DFT results

* rhombohedral Al2IrLa (No. 160), point defect In_Al (site 2 of 2), 1 of 16 replaced: MACE-MPA-0 (machine-learned potential) substitution energy 0.5 eV
* orthorhombic Al6As5Sb (No. 25), point defect Ge_Al (site 1 of 4), 1 of 12 replaced: PBEsol+D3(BJ) (remark: doubtful: it includes the strain energy of another functional's geometry) substitution energy 1.4 eV
* BaCaZn (P4/nmm), Cu substituting for Zn, 1 in 8: HSE substitution energy 0.5 eV
* trigonal As2BaO8Ti (No. 147), point defect N_O (4-fold site), 1 of 24 replaced: rVV10 (remark: doubtful: it includes the strain energy of another functional's geometry) substitution energy 5.0 eV